HISS gives monoclinic ordered FrCs$_{1.5}$Rb$_{0.5}$H$_{3}$ (#8) an atomic volume of 32 Å³ per atom. PET-MAD-S 1.6+D3(BJ) (machine-learned potential) gives orthorhombic NaLi$_{2}$Zr$_{3}$Rh$_{3}$Sn$_{3}$ (#44) (under 6 GPa) an atomic volume of 16 Å³ per atom.